Calculated properties

- Ge3C (P3m1), (11-20) surface, 9.1 Å film: LDA (remark: doubtful) D(E) averaged from about 0.2 eV below to about 0.2 eV above E_F 0.146 states/eV per atom
- bcc In, (111) surface, 15.1 Å film: PBEsol (remark: doubtful) D(E) averaged from about 0.2 eV below to about 0.2 eV above E_F 0.315 states/eV per atom
- ZrPtGe2 (Pmn2_1), (010) surface, 18.6 Å film: PBEsol D(E) averaged from about 0.2 eV below to about 0.2 eV above E_F 0.435 states/eV per atom
- GaAlNAs (R3m): r2SCAN D(E) averaged from about 0.2 eV below to about 0.2 eV above E_F 0.113 states/eV per atom
- NiAs-type PtBi (P63/mmc): PBE D(E) averaged from about 0.2 eV below to about 0.2 eV above E_F 0.448 states/eV per atom
- PdSi (Pmmn), (001) surface, 20.0 Å film: LDA+SOC D(E) averaged from about 0.2 eV below to about 0.2 eV above E_F 0.202 states/eV per atom
- WAl4 (I4/m), (110) surface, 13.9 Å film: WC D(E) averaged from about 0.2 eV below to about 0.2 eV above E_F 0.584 states/eV per atom
- AlCu (R-3m), (11-20) surface, 5.5 Å film: PBEsol D(E) averaged from about 0.2 eV below to about 0.2 eV above E_F 0.455 states/eV per atom
- Na6ZnSn2 (C2/m): PBE D(E) averaged from about 0.2 eV below to about 0.2 eV above E_F 0.110 states/eV per atom
- AgSnTeSe (R3m): WC D(E) averaged from about 0.2 eV below to about 0.2 eV above E_F 0.308 states/eV per atom, mean carrier speed at the Fermi energy 7.796 10⁵ m/s
- ordered GaP0.5Sb0.5 (R3m): r²SCAN+D3(BJ)-ATM D(E) averaged from about 0.2 eV below to about 0.2 eV above E_F 0.015 states/eV per atom
- BiPd (P6_3/mmc), (11-20) surface, 4.3 Å film: PBEsol D(E) averaged from about 0.2 eV below to about 0.2 eV above E_F 0.562 states/eV per atom
- CrSi (P6_3/mmc), (11-20) surface, 8.3 Å film: LDA (remark: doubtful) D(E) averaged from about 0.2 eV below to about 0.2 eV above E_F 0.782 states/eV per atom, spin polarisation in the vicinity of the Fermi level 9.11 %
- TaTe4, slab cut parallel to the (110) plane, about 9 Å thick, with S for the outermost Te: optB88-vdW D(E) averaged from about 0.2 eV below to about 0.2 eV above E_F 0.475 states/eV per atom
- Heusler VCo2Al, (110) surface, 4.0 Å film: WC D(E) averaged from about 0.2 eV below to about 0.2 eV above E_F 1.242 states/eV per atom, highest spin magnetic moment among all atomic sites 0.009 μB
- NiSb2 (Pnnm), (010) surface, 12.8 Å film: PBE D(E) averaged from about 0.2 eV below to about 0.2 eV above E_F 0.552 states/eV per atom
- W2MoSi6 (C2/m), (001) surface, 13.4 Å film: WC D(E) averaged from about 0.2 eV below to about 0.2 eV above E_F 0.414 states/eV per atom
- Mo3CrN4 (P-6m2), (11-20) surface, 7.0 Å film: LDA (remark: doubtful) D(E) averaged from about 0.2 eV below to about 0.2 eV above E_F 0.610 states/eV per atom
- Janus PtSSe (P3m1), two-dimensional structure, 4 layers: r2SCAN (remark: doubtful) D(E) averaged from about 0.2 eV below to about 0.2 eV above E_F 0.116 states/eV per atom
- ordered Sn0.5Ge0.5Sb (I-42d): LDA D(E) averaged from about 0.2 eV below to about 0.2 eV above E_F 0.522 states/eV per atom
- SnSi2CGe2 (I-4m2), (100) surface, 7.3 Å film: r2SCAN (remark: doubtful) D(E) averaged from about 0.2 eV below to about 0.2 eV above E_F 0.338 states/eV per atom
- PtNiGe (Pmmn): RPBE D(E) averaged from about 0.2 eV below to about 0.2 eV above E_F 0.502 states/eV per atom
- PtSeTe (P3m1), (11-20) surface, 9.8 Å film: r2SCAN D(E) averaged from about 0.2 eV below to about 0.2 eV above E_F 0.270 states/eV per atom
- TiN, (001) surface, 6.3 Å film: PBE D(E) averaged from about 0.2 eV below to about 0.2 eV above E_F 0.404 states/eV per atom